- silver indium chloride Ag5InCl12 (#2): r²SCAN+rVV10 magnetisation 0.11 T
- SnNbF6 (C2/m): DFT-r2SCAN energy above hull 100 meV/atom, cohesive energy 4.74 eV/atom, density 3.62 g/cm³, formation energy with spin-orbit coupling -2.864 eV/atom
- TaNb2Zn intermetallic (#123): DFT-r2SCAN formation energy -0.04 eV per atom
- calcium tin germanide Ca8Sn2Ge (#12): DFT-r2SCAN shear modulus 15.5 GPa, Young's modulus 39.2 GPa, Poisson ratio 0.26, density 2.93 g/cm³, hydrostatic bulk modulus 25.3 GPa, universal anisotropy index 2.5
- La8PtGa2 intermetallic (#12): DFT-r2SCAN unscreened plasma energy of free electrons 2.14 eV, least unscreened plasma energy over polarisations 1.79 eV, lowest plasmon 11.42 eV, plasmonic quality −ε1/ε2 at 633 nm 0.32, sunlight absorbed by an opaque piece 35 %, daylight through a 10 nm film 20 %
- NiPt3Ga intermetallic (#63): DFT-r2SCAN computed band gap 0.00 eV
- HfZr2Ru3 (P-3m1): DFT-r2SCAN elastic constant (C11) 318 GPa, elastic constant (C12) 127 GPa, elastic constant (C13) 148 GPa, elastic constant (C33) 297 GPa, elastic constant (C44) 114 GPa, elastic constant (C14) -28.5 GPa
- LaMoBO6 (#14): DFT-r2SCAN mean Bader basin volume (La) 17.7 Å³, mean Bader basin volume (Mo) 10.1 Å³, mean Bader basin volume (B) 1.4 Å³, mean Bader basin volume (O) 14.4 Å³